DFT results

r2SCAN run on Cu3Ni2 [C2/m] finished: lattice constant a = 7.850 Å, b-axis lattice constant = 3.542 Å, unit-cell parameter c = 5.557 Å, volumetric mass density = 9.302 g/cm^3, mean NN distance = 2.482 Å, conventional unit-cell parameter β = 134.6 deg
PW91 run on B2 BePd [Pm-3m] (remark: doubtful) finished: electronic DOS in a window of about ±0.4 eV centered on the Fermi energy = 0.342 states/eV per atom
MACE-MPA-0 (machine-learned potential) run on InGaTeSe [Ima2], +2% uniaxial strain along [100], other dimensions held finished: strain energy per atom = 2.262 meV per atom, uniaxial tensile stress (negative in compression) = 1.211 GPa
LDA run on InScN2 [P4/mmm] finished: cell volume per atom = 11.7 Å3/atom
PET-OMAD-S (machine-learned potential) run on Zn4SnSeTe4 [Cm] finished: formation enthalpy = -0.30 eV per atom
LDA run on AlScY2N4 [P4mm] finished: formation enthalpy = -1.89 eV per atom
vdW-DF-cx run on wurtzite BN finished: harmonic mean of the directional hole effective masses = 0.694 m_0
HSE06+D3(BJ) run on trigonal Te [P3121] finished: theoretical bandgap energy = 0.62 eV; vs experiment: band gap 0.33 eV (298 K)
HSE03 run on TaK2SbO6 [P4/mmm] finished: theoretical minimum direct band gap = 2.344 eV
PBEsol run on W4SSe7 [P3m1] finished: theoretical minimum direct band gap = 1.105 eV
LDA run on Sn2KCl5 [I4/mcm], 4 GPa finished: cell volume per atom = 22.0 Å3/atom
GFN1-xTB (tight binding) run on In3GaN3As [Amm2] finished: bulk modulus K = 73 GPa
HSE06 run on ZrTi3O8 [C222] finished: theoretical minimum direct band gap = 3.731 eV
PBE run on zinc-blende GaN, 4.5 GPa finished: ε_s = 10.5; vs experiment: GaN (zincblende, F-43m) at ambient pressure: static permittivity 9.4 (300 K)
r2SCAN run on Ga4CoTh [Cmcm], uniaxially strained by -4.5% along [001], zero transverse strain finished: electronic DOS in a window of about ±0.4 eV centered on the Fermi energy = 0.375 states/eV per atom, strain energy per atom = 21.60 meV per atom, uniaxial tensile stress (negative in compression) = -9.259 GPa
LDA run on CrNaO2 [C2/m], +3% (001) biaxial strain finished: magnetic moment = 0.00 μ_B/atom